First-principles data

formula, space group, functional, atomic volume [Å3/atom]
NbCoIr, P63/mmc, DFT (r2SCAN), 13.9